molybdenum mononitride (MoN) [#62], F interstitial migration, at the highest-energy transition state for diffusion along [010], F coordinated by 2 Mo and 2 N by DFT (r2SCAN) → nearest F–Mo separation 1.90 Å, nearest F–N separation 2.07 Å, F offset from the nearest ideal N position 1.55 Å, site-to-site distance d for the F jump 1.80 Å